Calculated properties

With RPBE//rev-vdW-DF2, we obtain for N adatom on Ir(111) with 2.5 Me-amd per nm² preadsorbed (1.61 nm² cell, Me-amd: N,N'-dimethylacetamidinate) (remark: the same calculation in rev-vdW-DF2 missed its lab check on clean surfaces; the clean surface's cell may differ in width) a coverage-induced change in adsorption energy from the clean surface (positive if weaker) of -0.17 eV. Calculations on the reaction Sc(CO)* + 3 F* → Sc vacancy + ScF3(CO)(g) at a top Sc atom (originally bonded to 6 F) on sixfold-coordinated site on ScF3(100) (1.62 nm² slab cell) with RPBE//r2SCAN+rVV10 (remark: not checked against measurements; a state may be metastable; includes a rearrangement of the surface; the vacancy's form may be peculiar to r2SCAN+rVV10) yield an energy cost of releasing the etch product from the surface into the gas phase of 3.62 eV. Calculations on rutile GeO2(110) pre-fluorinated to 5.6 terminal and 5.6 bridging F per nm², with 3.7 HF per nm² subsequently adsorbed (1.07 nm² slab cell) with r2SCAN+rVV10 (remark: a rebuilt layer, which a real surface needn't reach; sensitive to the slab's thickness) yield a valence band maximum of the slab's upper half relative to vacuum of -9.40 eV and a LUMO energy of the top half of the slab with respect to the vacuum level of -6.56 eV. Calculations on atomic Al adsorbed on Al/Ni-terminated NiAl(110) precovered with 5.3 Al(CH3) per nm² (0.94 nm² cell) with rev-vdW-DF2 yield a q_ads (Bader) of 0.58 e, a ΔWF on adsorption of 0.08 eV and a harmonic ν_max of the adsorbate of 234 1/cm. Calculations on silicon nitride Si-N scission by OH⁻ with N(CH3)4⁺ (aqueous, cluster model Si(NHSiH3)(NH2)2-NHSiH3) (3 extra explicit H2O, [preassociated etchant] = 1 M, associative mechanism) with PBE0-D3(BJ)/SMD//B3LYP-D4 (remark: this method missed its lab check; in ωB97M-V/SMD it lies below a neighboring minimum, so is no barrier from that side) yield a Gibbs energy ΔG of the Si–N bond-breaking transition state TS3 at 25 °C referenced to infinitely separated reactants of 44.4 kJ mol⁻¹. With DD-PBE0 on HSE06 geometries, we obtain for Si on C's site next to interstitial O in 4H-SiC (P63mc) (4H polytype, charge +1, spin 1/2, on the quasi-cubic site of C, about C1 symmetry, nucleus: Si with 1 O at 1.65 Å and 3 C at 1.85 to 1.86 Å, 2.79 Å from the atom with the most spin) (remark: this charge is never the stable one) a local spin population from Voronoi analysis of 0.022 electrons. With r2SCAN, we obtain for a V_O-Al_Y pair in cubic Y2O3 (charge state 0, at the Y site coordinated by 6 O at 2.25–2.33 Å) a QTAIM charge of a single Y atom 3.9 Å away from the defect centre of 2.21 e, a QTAIM charge of a single O atom 4.6 Å away from the defect centre of -1.47 e, a QTAIM charge of a single O atom 4.7 Å away from the defect centre of -1.47 e and a QTAIM charge of a single Y atom 5.0 Å away from the defect centre of 2.20 e. With PW6B95-D3(BJ)//ωB97X-D3(BJ), we obtain for ScBr3 + Si2Cl6 → Sc(SiCl3)Br2 + SiBrCl3 (silylation, gas phase) (remark: not checked against measurements; the saddle lies below the separated products) an enthalpy of activation at 298 K (singlet pathway, from separated reactants) of 48.2 kJ mol⁻¹. Calculations on Pd_i in monoclinic B4C (Cm, no. 8) with r2SCAN with HSE06 band edges (remark: a lower state may be missing; such peaks were too low in GaN) yield an Eem (radiative e⁻ capture, initial charge +1) of 2.71 eV. With rev-vdW-DF2, we obtain for CH2NCCH adsorbed on Al/Cu-terminated η2-CuAl (001) (b < c < a axis convention) a minimum bond length from adsorbed-species carbon to surface aluminum of 2.04 Å, a minimum bond length from adsorbed-species nitrogen to surface aluminum of 2.02 Å, a maximum C-H bond length within the adsorbate of 1.10 Å, a C–C bond length in the adsorbate of 1.29 Å and a maximum C-N bond length within the adsorbate of 1.49 Å. Calculations on a perovskite CaTiO3 supercell of 8 formula units with 2 Ti replaced by In and 1 O removed (zero-stress geometry in P1, lowest-energy atomic arrangement found, axes chosen so that apc ≤ bpc ≤ cpc) with LDA (remark: not checked against measurements; the cell is polar, so this may be a frozen ferroelectric's response; includes local shifts around the defects) yield an ionic polarisation (point-charge model, formal valences) of 7.3 μC/cm². With RPBE//rev-vdW-DF2, we obtain for adsorbed SiH2I2 on NiSi(111) (mixed Ni/Si termination, CH2CHCH2 precoverage 1.7 nm⁻²) (slab cell with a surface area of 1.16 nm²) (remark: the same calculation in rev-vdW-DF2 missed its lab check on clean surfaces; an adsorbed state may be short-lived; it may split as it lands; it binds differently on the clean surface) a coverage-induced change in adsorption energy from the clean surface (positive if weaker) of 0.10 eV. With r2SCAN, we obtain for a Zr_Sc-N_O pair in bixbyite Sc2O3 (charge -2, C1 symmetry, atom: the defect's N, with 3 Sc and 1 Zr as neighbours) an ωE (stiffest axis, all other atoms clamped) of 630 1/cm, a second-highest vibrational wavenumber from the single-atom partial Hessian (all other atoms frozen) of 570 1/cm and an Einstein wavenumber along the softest principal axis (all other atoms fixed) of 479 1/cm. With optB86b-vdW on r2SCAN geometries, we obtain for Be migration by the vacancy mechanism in W2C (P-31m) (on W's site, paired with a vacancy of W) (remark: the same calculation in r2SCAN missed its lab check) a diffusion activation energy at constant vacancy concentration of 2.30 eV. With RPBE//r2SCAN+rVV10, we obtain for the reaction 1/2 O2(g) → O(surface) on initially bare Si0.5Ge0.5(100), with buckled dimers (p(2×2)), after adsorbing 9.8 O per nm² (1.23 nm² cell) (remark: r2SCAN+rVV10 missed its lab check on metals; a rebuilt layer, which a real surface needn't reach; one random arrangement of the alloy) an integral reaction energy at this coverage, averaged from zero coverage of -3.56 eV and an interval-averaged reaction energy (coverage from 6.5/nm² to the current coverage) of -3.46 eV. Calculations on gaseous BCl2(OtBu) (name: (tert-butoxy)dichloroborane) with CCSD(T)//ωB97X-D3(BJ) (remark: not checked against measurements) yield a vertical ionisation energy (VIE) of 11.07 eV and an adiabatic ionization energy of 10.29 eV. With LAK on r2SCAN geometries, we obtain for an O atom (bonded to 2 Ga and 1 Zn at 1.80 to 1.96 Å) in non-crystalline Ga-Zn oxide of metal composition Ga:Zn = 1:2 (defect-free, melt-quenched sample 7) (remark: such values missed their lab check; a learned potential made the glass) a ¹⁷O C_Q of 4.91 MHz. Calculations on Zn on In's site next to interstitial H in bixbyite In2O3 (Ia-3) (on the In site with 6 O neighbours at a mean 2.19 Å, net spin 1 μB at charge +1 and 0 μB at charge 0, in a metastable form at charge +1) with HISS (remark: the carrier changes its orbital on the way; the host also self-traps holes; from an extrapolated curve; such barriers missed their lab check, and real ones can be far lower) yield a classical hole trapping barrier from configuration-coordinate potential energy curves, defect charge 0 before capture of 0.04 eV. Calculations on Hf on Nb's site in NbAl3 (I4/mmm) (rich limits set by the pure elements or spontaneous vacancies, ignoring other compounds) with optB86b-vdW on r2SCAN geometries (remark: not checked against measurements) yield a heat of solution of bulk hafnium at the Nb-rich limit of 0.27 eV and a heat of solution of bulk hafnium at the Al-rich limit of -1.41 eV. With RPBE//r2SCAN+rVV10, we obtain for a neutral Ge atom on C's site in clean diamond (001) 2x1 (in-plane supercell area 1.01 nm²) (remark: r2SCAN+rVV10 missed its lab check; includes a rearrangement of the surface; its electronic state is in doubt) a segregation energy from the ninth to the top atomic layer, negative if favourable of -5.96 eV and a ΔE(9→3) under a dimer row, negative when favorable of -1.23 eV. Calculations on a Si dangling bond (backed by three Si, a centre of the Pb family) near the interface of SiO2/Si(001) interface (model 4) (1.3 Å into the Si from interface 1, total charge 0, reaction: Si• + H2 → Si-H + H) with r2SCAN (remark: one path at one site in one model; the same calculation in HSE06 missed its lab check) yield a ΔE_rxn (separated reactants → separated products) of 1.23 eV. With rev-vdW-DF2, we obtain for Si2Cl6 adsorbed on Si-terminated PtSi(011) (axes b < a < c) carrying 17.7 preadsorbed Pt per nm² (slab cell with a surface area of 1.58 nm²) a minimum bond length from adsorbed-species chlorine to surface platinum of 2.69 Å, a maximum Cl-Si bond length within the adsorbate of 2.08 Å and a Si–Si bond length in the adsorbate of 2.36 Å. Calculations on a 6-atom Mo cluster on hydroxylated monoclinic HfO2(-111), with 2.3 terminal OH and 2.3 bridging OH per nm² (lowest form found, unreacted with the surface) with HSE06+D3(BJ)//r2SCAN+rVV10 (remark: the same calculation in r2SCAN+rVV10 missed its lab check; rests on an intact structure that is metastable against reacting with the surface) yield an average energy per atom needed to remove all atoms of the cluster from the surface to vacuum as free atoms of 3.41 eV and a reaction energy for dissociation into adsorbed fragments of 4 and 2 atoms of 3.05 eV. Calculations on the product complex of the gas-phase abstraction Rh(EtCp)(chd) + F → Rh(cyclo[CH2CHCHCHCHCH])(EtCp) + HF (doublet; chd: 1,3-cyclohexadiene) with PW6B95-D3(BJ)//ωB97X-D3(BJ) (remark: not checked against measurements) yield a 298 K enthalpy referenced to the isolated reactants of -256.9 kJ mol⁻¹.